[DFT (r2SCAN)] MgInSnSb in P4mm, -0.75% uniaxial strain along [001]: energy relative to the unstrained structure = -0.015 meV per atom, uniaxial stress (tension positive) = -0.216 GPa